Simulation summary

Bi2La3Te in Immm (spin-orbit: if heavy) was studied in the Boltzmann equation for a metal (r²SCAN, scaled by Ziman's formula, with PBEsol's spin-orbit correction), where its electrical resistivity due to phonon scattering at 77 K in the Ziman approximation, using r2SCAN with any correction for spin-orbit interaction equals 6.03 μΩ·cm.

orthorhombic SnAg3 was studied in the Boltzmann equation for a metal (r²SCAN, scaled by Ziman's formula, with PBEsol's spin-orbit correction), where its electrical resistivity due to phonon scattering at 77 K in the Ziman approximation, using r2SCAN with any correction for spin-orbit interaction equals 2.14 μΩ·cm.

HfTi2AlB8 in P6/mmm (spin-orbit: if heavy) was studied in the Boltzmann equation for a metal (r²SCAN, scaled by Ziman's formula, with PBEsol's spin-orbit correction), where its electrical resistivity due to phonon scattering at 77 K in the Ziman approximation, using r2SCAN with any correction for spin-orbit interaction equals 0.51 μΩ·cm.

Within the Boltzmann equation for a metal (r²SCAN, scaled by Ziman's formula, with PBEsol's spin-orbit correction), Re2Mo3C4 in R3m (spin-orbit: if heavy) is found to have an electrical resistivity due to phonon scattering at 77 K in the Ziman approximation, using r2SCAN with any correction for spin-orbit interaction of 3.10 μΩ·cm.

ScTeSe4 in C2/m was studied in the Boltzmann equation for a metal (r²SCAN, scaled by Ziman's formula, with PBEsol's spin-orbit correction), where its electrical resistivity due to phonon scattering at 77 K in the Ziman approximation, using r2SCAN with any correction for spin-orbit interaction equals 22.15 μΩ·cm.

ZrScSb2 in P4/mmm (spin-orbit: if heavy) was studied in the Boltzmann equation for a metal (r²SCAN, scaled by Ziman's formula, with PBEsol's spin-orbit correction), where its electrical resistivity due to phonon scattering at 77 K in the Ziman approximation, using r2SCAN with any correction for spin-orbit interaction equals 6.06 μΩ·cm.

Hf3MgB8 in P6/mmm (spin-orbit: if heavy) was studied in the Boltzmann equation for a metal (r²SCAN, scaled by Ziman's formula, with PBEsol's spin-orbit correction), where its electrical resistivity due to phonon scattering at 77 K in the Ziman approximation, using r2SCAN with any correction for spin-orbit interaction equals 0.53 μΩ·cm.

Within the Boltzmann equation for a metal (r²SCAN, scaled by Ziman's formula, with PBEsol's spin-orbit correction), Pt3Zn2Ga in Pmmm (spin-orbit: if heavy) is found to have an electrical resistivity due to phonon scattering at 77 K in the Ziman approximation, using r2SCAN with any correction for spin-orbit interaction of 1.41 μΩ·cm.

Within the Boltzmann equation for a metal (r²SCAN, scaled by Ziman's formula, with PBEsol's spin-orbit correction), TaHfN in P4/nmm is found to have an electrical resistivity due to phonon scattering at 77 K in the Ziman approximation, using r2SCAN with any correction for spin-orbit interaction of 4.23 μΩ·cm.

Pd2RhTh in P4/mmm (spin-orbit: if heavy) was studied in the Boltzmann equation for a metal (r²SCAN, scaled by Ziman's formula, with PBEsol's spin-orbit correction), where its electrical resistivity due to phonon scattering at 77 K in the Ziman approximation, using r2SCAN with any correction for spin-orbit interaction equals 2.46 μΩ·cm.

Within the Boltzmann equation for a metal (r²SCAN, scaled by Ziman's formula, with PBEsol's spin-orbit correction), mitrofanovite Pt3Te4 is found to have an electrical resistivity due to phonon scattering at 77 K in the Ziman approximation, using r2SCAN with any correction for spin-orbit interaction of 4.56 μΩ·cm.

Ru3Ta5 in R-3m (spin-orbit: if heavy) was studied in the Boltzmann equation for a metal (r²SCAN, scaled by Ziman's formula, with PBEsol's spin-orbit correction), where its electrical resistivity due to phonon scattering at 77 K in the Ziman approximation, using r2SCAN with any correction for spin-orbit interaction equals 3.90 μΩ·cm.

AcMg2Al2 in I4/mmm (spin-orbit: if heavy) was studied in the Boltzmann equation for a metal (r²SCAN, scaled by Ziman's formula, with PBEsol's spin-orbit correction), where its electrical resistivity due to phonon scattering at 77 K in the Ziman approximation, using r2SCAN with any correction for spin-orbit interaction equals 2.69 μΩ·cm.

LaTe in P6_3/mmc (spin-orbit: if heavy) was studied in the Boltzmann equation for a metal (r²SCAN, scaled by Ziman's formula, with PBEsol's spin-orbit correction), where its electrical resistivity due to phonon scattering at 77 K in the Ziman approximation, using r2SCAN with any correction for spin-orbit interaction equals 8.80 μΩ·cm.

MoHf2Te2 in I4/mmm (spin-orbit: if heavy) was studied in the Boltzmann equation for a metal (r²SCAN, scaled by Ziman's formula, with PBEsol's spin-orbit correction), where its electrical resistivity due to phonon scattering at 77 K in the Ziman approximation, using r2SCAN with any correction for spin-orbit interaction equals 21.34 μΩ·cm.

Hf4N in Pm-3m was studied in the Boltzmann equation for a metal (r²SCAN, scaled by Ziman's formula, with PBEsol's spin-orbit correction), where its electrical resistivity due to phonon scattering at 77 K in the Ziman approximation, using r2SCAN with any correction for spin-orbit interaction equals 6.34 μΩ·cm.

Within the Boltzmann equation for a metal (r²SCAN, scaled by Ziman's formula, with PBEsol's spin-orbit correction), ScTe3 in Cmcm (spin-orbit: if heavy) is found to have an electrical resistivity due to phonon scattering at 77 K in the Ziman approximation, using r2SCAN with any correction for spin-orbit interaction of 4.67 μΩ·cm.

Pt2Se3 in R-3m was studied in the Boltzmann equation for a metal (r²SCAN, scaled by Ziman's formula, with PBEsol's spin-orbit correction), where its electrical resistivity due to phonon scattering at 77 K in the Ziman approximation, using r2SCAN with any correction for spin-orbit interaction equals 11.14 μΩ·cm.

Y4Sb3Te5 in P-42m was studied in the Boltzmann equation for a metal (r²SCAN, scaled by Ziman's formula, with PBEsol's spin-orbit correction), where its electrical resistivity due to phonon scattering at 77 K in the Ziman approximation, using r2SCAN with any correction for spin-orbit interaction equals 4.40 μΩ·cm.

B2 IrAl in Pm-3m (spin-orbit: if heavy) was studied in the Boltzmann equation for a metal (r²SCAN, scaled by Ziman's formula, with PBEsol's spin-orbit correction), where its electrical resistivity due to phonon scattering at 77 K in the Ziman approximation, using r2SCAN with any correction for spin-orbit interaction equals 0.68 μΩ·cm.

Within the Boltzmann equation for a metal (r²SCAN, scaled by Ziman's formula, with PBEsol's spin-orbit correction), B2 OsTi (spin-orbit: if heavy) is found to have an electrical resistivity due to phonon scattering at 77 K in the Ziman approximation, using r2SCAN with any correction for spin-orbit interaction of 0.48 μΩ·cm.

Within the Boltzmann equation for a metal (r²SCAN, scaled by Ziman's formula, with PBEsol's spin-orbit correction), Rh2ThLi in P4/mmm (spin-orbit: if heavy) is found to have an electrical resistivity due to phonon scattering at 77 K in the Ziman approximation, using r2SCAN with any correction for spin-orbit interaction of 2.59 μΩ·cm.

Mo3P2Te2 in R3m (spin-orbit: if heavy) was studied in the Boltzmann equation for a metal (r²SCAN, scaled by Ziman's formula, with PBEsol's spin-orbit correction), where its electrical resistivity due to phonon scattering at 77 K in the Ziman approximation, using r2SCAN with any correction for spin-orbit interaction equals 4.79 μΩ·cm.

Pd2CuSn4 in R-3m (spin-orbit: if heavy) was studied in the Boltzmann equation for a metal (r²SCAN, scaled by Ziman's formula, with PBEsol's spin-orbit correction), where its electrical resistivity due to phonon scattering at 77 K in the Ziman approximation, using r2SCAN with any correction for spin-orbit interaction equals 3.06 μΩ·cm.

ordered Ta0.75Nb0.25C in Pm-3m (spin-orbit: if heavy) was studied in the Boltzmann equation for a metal (r²SCAN, scaled by Ziman's formula, with PBEsol's spin-orbit correction), where its electrical resistivity due to phonon scattering at 77 K in the Ziman approximation, using r2SCAN with any correction for spin-orbit interaction equals 3.28 μΩ·cm.

Within the Boltzmann equation for a metal (r²SCAN, scaled by Ziman's formula, with PBEsol's spin-orbit correction), Sr2K7Te3 in P-3m1 (spin-orbit: if heavy) is found to have an electrical resistivity due to phonon scattering at 77 K in the Ziman approximation, using r2SCAN with any correction for spin-orbit interaction of 3.29 μΩ·cm.

Within the Boltzmann equation for a metal (r²SCAN, scaled by Ziman's formula, with PBEsol's spin-orbit correction), Ac2Cd3Al5 in P-4m2 (spin-orbit: if heavy) is found to have an electrical resistivity due to phonon scattering at 77 K in the Ziman approximation, using r2SCAN with any correction for spin-orbit interaction of 3.84 μΩ·cm.

Ni2PtSn4 in R-3m (spin-orbit: if heavy) was studied in the Boltzmann equation for a metal (r²SCAN, scaled by Ziman's formula, with PBEsol's spin-orbit correction), where its electrical resistivity due to phonon scattering at 77 K in the Ziman approximation, using r2SCAN with any correction for spin-orbit interaction equals 1.44 μΩ·cm.

TcReV2 in Fm-3m (spin-orbit: if heavy) was studied in the Boltzmann equation for a metal (r²SCAN, scaled by Ziman's formula, with PBEsol's spin-orbit correction), where its electrical resistivity due to phonon scattering at 77 K in the Ziman approximation, using r2SCAN with any correction for spin-orbit interaction equals 0.99 μΩ·cm.

Within the Boltzmann equation for a metal (r²SCAN, scaled by Ziman's formula, with PBEsol's spin-orbit correction), Hf2B2N in P63/mmc (spin-orbit: if heavy) is found to have an electrical resistivity due to phonon scattering at 77 K in the Ziman approximation, using r2SCAN with any correction for spin-orbit interaction of 2.87 μΩ·cm.

Within the Boltzmann equation for a metal (r²SCAN, scaled by Ziman's formula, with PBEsol's spin-orbit correction), CdPt in P4/mmm (spin-orbit: if heavy) is found to have an electrical resistivity due to phonon scattering at 77 K in the Ziman approximation, using r2SCAN with any correction for spin-orbit interaction of 0.91 μΩ·cm.

Within the Boltzmann equation for a metal (r²SCAN, scaled by Ziman's formula, with PBEsol's spin-orbit correction), IrCaSi in Pnma (spin-orbit: if heavy) is found to have an electrical resistivity due to phonon scattering at 77 K in the Ziman approximation, using r2SCAN with any correction for spin-orbit interaction of 6.50 μΩ·cm.